First-principles data

When the ordered Ge0.5Si0.5C (100) surface (space group Ama2) (13.2 Å thin film) is calculated with r²SCAN+SOC, the average DOS within approximately ±0.2 eV of the Fermi level is 0.223 states/eV per atom.

When the (100) surface of PbTe3 (space group P4/nmm) (6.7 Å film) is calculated with PBEsol (remark: doubtful), the average DOS within approximately ±0.2 eV of the Fermi level is 0.297 states/eV per atom.